First-principles data

[DFT-r2SCAN] Ta4V4Pd [Cm]: density of states within about 0.4 eV of the Fermi energy = 0.978 states/eV per atom, mixing energy relative to Ta₈Pd and V₈Pd in the I4/mmm structure = 29.26 meV/atom
[DFT-HSE06] MoPt2-type WPt₂, yttrium substituting for platinum, 1/18 substitution: density of states within about 0.4 eV of the Fermi energy = 0.452 states/eV per atom
[DFT-r2SCAN] hexagonal BaSi₂ [No. 191], lithium substituting for silicon, 1/24 substitution: density of states within about 0.4 eV of the Fermi energy = 0.441 states/eV per atom
[r2SCAN+SOC] trigonal NbW₄CN₄ [No. 156], phosphorus substituting for nitrogen (site 3 of 4), 25% P doping: density of states within about 0.4 eV of the Fermi energy = 0.452 states/eV per atom
[DFT-HSE06] trigonal V₅Mo [No. 164], neutral molybdenum monovacancy, 36-atom supercell: density of states within about 0.4 eV of the Fermi energy = 1.077 states/eV per atom
[DFT-r2SCAN] tetragonal NbPt₉Zn₂ [No. 123], neutral platinum monovacancy (site 3 of 4), 24-atom supercell: density of states within about 0.4 eV of the Fermi energy = 0.628 states/eV per atom
[DFT (LDA)] cubic Cu₆SnO₈ [No. 225], neutral oxygen monovacancy, 30-atom supercell: density of states within about 0.4 eV of the Fermi energy = 0.432 states/eV per atom
[r2SCAN+SOC] 6R-TaSe2 [R3m]: density of states within about 0.4 eV of the Fermi energy = 0.522 states/eV per atom
[r2SCAN+SOC] tetragonal CaPd₂Ag₄ [No. 139], neutral antisite silver on the palladium sublattice, 28-atom supercell: density of states within about 0.4 eV of the Fermi energy = 0.302 states/eV per atom
[DFT-r2SCAN] orthorhombic Au₄In₅Sn₃ [No. 42]: density of states within about 0.4 eV of the Fermi energy = 0.326 states/eV per atom
[DFT-r2SCAN] tetragonal BaPtSnGe₂ [No. 107], neutral antisite germanium on the platinum sublattice, 25-atom supercell: density of states within about 0.4 eV of the Fermi energy = 0.313 states/eV per atom
[DFT-HSE06] monoclinic Y₃Ru₃Zn₈ [No. 12], neutral native ruthenium interstitial, 28-atom supercell: density of states within about 0.4 eV of the Fermi energy = 0.442 states/eV per atom
[optPBE-vdW] Au5Ag6In3 [P3m1], Sn substituting for In (site 3 of 3), 16.7% Sn: density of states within about 0.4 eV of the Fermi energy = 0.299 states/eV per atom
[mBEEF] trigonal In₂AlAs₃ [No. 164], neutral antisite aluminum on the arsenic sublattice (next to 6 In), 24-atom supercell: density of states within about 0.4 eV of the Fermi energy = 0.393 states/eV per atom
[SOGGA] CaPdAu [C2/m]: density of states within about 0.4 eV of the Fermi energy = 0.368 states/eV per atom
[DFT-PBEsol] orthorhombic Ni₅Ge₂ [No. 66], neutral antisite nickel on the germanium sublattice, 28-atom supercell: density of states within about 0.4 eV of the Fermi energy = 0.934 states/eV per atom
[DFT-r2SCAN] trigonal Mn₂Rh₃Sb [No. 164], vanadium substituting for manganese, 1/12 substitution: density of states within about 0.4 eV of the Fermi energy = 0.366 states/eV per atom, spin polarization near the Fermi level = 47.80 %, net spin magnetic moment per cell = 57.95 μB, highest spin moment of any atom = 4.000 μB
[DFT-HSE06] BaSr2Mg [C2/m]: density of states within about 0.4 eV of the Fermi energy = 0.966 states/eV per atom
[DFT-PBEsol] orthorhombic VFe₂PdPt₅ [No. 42] (remark: doubtful): density of states within about 0.4 eV of the Fermi energy = 0.746 states/eV per atom, spin polarization near the Fermi level = -28.70 %, highest spin moment of any atom = 2.791 μB, mixing energy relative to VFe₂Pd₆ and VFe₂Pt₆ in the Fmmm structure = -5.023 meV/atom
[DFT-HSE06] monoclinic CaY₂ZrAs₄ [No. 10], lanthanum substituting for calcium, 1/4 substitution: density of states within about 0.4 eV of the Fermi energy = 0.118 states/eV per atom
[r2SCAN+rVV10] C15 NbCo₂ [No. 227]: density of states within about 0.4 eV of the Fermi energy = 1.418 states/eV per atom
[revTPSS] TaNb3Ru12 [Im-3m]: density of states within about 0.4 eV of the Fermi energy = 1.112 states/eV per atom
[r2SCAN+D3(BJ)] trigonal TiV₃C₂P₂ [No. 156], neutral vanadium monovacancy (site 2 of 3), 32-atom supercell: density of states within about 0.4 eV of the Fermi energy = 0.389 states/eV per atom
[MS0] trigonal ordered Hf₁.₅Ti₁.₅CN₂ [No. 156]: density of states within about 0.4 eV of the Fermi energy = 0.304 states/eV per atom